Compound	Case	Method	Remark	Result
aqueous conversion of [Y(C4H5O6)(H2O)6]²⁺ (dodecahedral, singlet, ligand bound by 1 alcohol OH and 1 carboxyl O, protonated at alcohol O, carboxyl O and coordinated alcohol O) to [Y(C4H5O6)(H2O)5]²⁺ (dodecahedral, singlet, ligand bound by 2 alcohol OH and 1 carboxyl O, protonated at carboxyl O and coordinated alcohol O ×2)	balanced by liquid water; ligand, in any protonation state: L-tartrate	PBE0-D3(BJ)/SMD//B3LYP-D4 with no outer waters	not checked against measurements	standard Gibbs energy change (ΔG°, 25 °C) 18.6 kJ mol⁻¹
In2O3 in the amorphous state	reaction In-O + H2S → In-SH + H-O of one molecule with one In-O bond, one bond chosen for a low-lying TS, d(In–O) = 2.12 Å, ∠In–O–In = 93° and 102° from this bond, 6 O on the attacked In, 3 In on the leaving O	PBE0-D3(BJ) on r²SCAN+rVV10 geometries	a learned potential made the glass	calculated band gap at Γ of the host cell before the molecule is added 2.91 eV
O migration (inward) at ScSi(010) (Sc termination)	lattice constants c < a < b, 1.7 O atoms/nm², from the most stable on-surface site down to the most stable site within 2.15 Å of the surface	rev-vdW-DF2 + harmonic transition-state theory	not checked against measurements; run without spin, though it may be magnetic	log₁₀(k/s⁻¹) at 200 °C -11.0; log₁₀(k/s⁻¹) at 300 °C -6.9; log₁₀(k/s⁻¹) at 400 °C -4.0
m-zirconium(IV) oxide	Ge(Zr)-Ga(Zr), defect charge 0, electron spin 1/2, point symmetry ~C1	DD-PBE0 on HSE06 geometries	a lower, rearranged state exists	net spin magnetization summed over all Ga sites -0.01 electrons; net spin magnetization summed over all Ge sites -0.01 electrons; net spin magnetization summed over all O sites 1.02 electrons; net spin magnetization summed over all Zr sites -0.01 electrons
AlH(CH3)2* → AlH(CH3)* + CH3* over IrAl(110) terminated by Al and Ir, Cl precoverage 7.8 nm⁻²	slab cell with a surface area of 1.02 nm²	optB88-vdW//rev-vdW-DF2	the same calculation in rev-vdW-DF2 missed its lab check on clean surfaces' barriers; the saddle has no imaginary mode on a rigid slab; the surface itself rearranges; the layer rearranges into a higher form than its reference, and a lower one may exist; the barrier may be too low, as DFT didn't follow the whole path; it binds differently on the clean surface	E_TS(covered) − E_TS(clean), both relative to the gas phase 1.38 eV
α-cristobalite SiO2(101) slab with single (Q3) silanols at a coverage of 4.9 nm⁻²	C atom (in a molecule with no bond to the surface; bonded to 3 H and Hf; one of 2 alike) of intact adsorbed HfCp2Me2, surface coverage 0.61 nm⁻²	r²SCAN+rVV10	-	d_min(C–H) 1.09 Å; longest C-H bond distance 1.10 Å; bond length d(C-Hf) 2.24 Å; height above the topmost non-hydrogen atom of the adsorbate-free surface 5.2 Å
BOC(CH3)(CHC(CH3)(O)) adsorbed on the Ir(100) surface	-	optB88-vdW//rev-vdW-DF2	the same calculation in rev-vdW-DF2 missed its lab check	formation energy referenced to gas-phase BH3, H2O, CH4 and H2 1.08 eV
reaction MoBr4(g) + 1/2 N2H4(g) → MoN(s) + 2 Br2(g) + H2(g)	-	RPBE//rev-vdW-DF2	this method missed its lab check, putting depositions too far uphill	reaction energy (electronic) 2.30 eV; Gibbs reaction energy at 200 °C, all gases at 1 bar each 1.41 eV; Gibbs reaction energy at 300 °C, all gases at 1 bar each 1.28 eV; Gibbs reaction energy at 400 °C, all gases at 1 bar each 1.16 eV